Computed values

We ran r²SCAN on substitutional Pb on the Mo site in wolframite-type magnesium molybdate (1 in 4) and found that its substitution energy is 8.91 eV.